First-principles data

At the HSE06+D3 level, S1 Se1 Zr1 (space group P2/m, #10) shows a mean interlayer d-spacing of 6.184 Å.
At the r2SCAN+D3(BJ) level, Hf2 S2 Se4 V1 (space group Cm, #8) shows a mean interlayer d-spacing of 6.062 Å.
According to r2SCAN+D3(BJ), F8 Mg1 O2 V2 (space group C2/m, #12) has a mean interlayer d-spacing of 6.685 Å.
At the r2SCAN+rVV10 level, Hf1 Pt1 Se6 Zr1 (space group Cm, #8) shows a mean interlayer d-spacing of 6.178 Å.
According to HSE06+D3, ordered Hf0.5Ti0.5S2 (space group C2/m, #12) has a mean interlayer d-spacing of 5.923 Å.
At the r2SCAN+D3(BJ) level, Mo2S2SeTe (space group Pm) shows a mean interlayer d-spacing of 6.585 Å.
At the r2SCAN+D3(BJ) level, GaSe (space group C2/m) shows a mean interlayer d-spacing of 7.073 Å.
According to HSE06+D3, S4 Sb6 Te5 (space group C2/m, #12) has a mean interlayer d-spacing of 10.04 Å.
At the r2SCAN+rVV10 level, Bi3 Ga2 Sb1 Te9 (space group Cm, #8) shows a mean interlayer d-spacing of 10.66 Å.
According to r2SCAN+D3(BJ), ordered NiSe1.5S0.5 (space group C2/m, #12) has a mean interlayer d-spacing of 4.915 Å.
According to r2SCAN+D3(BJ), Nb2IrS6 (space group C2/m) has a mean interlayer d-spacing of 6.000 Å.
According to r2SCAN+rVV10, Br4 Nb1 O1 Tl1 (space group C2, #5) has a mean interlayer d-spacing of 6.225 Å.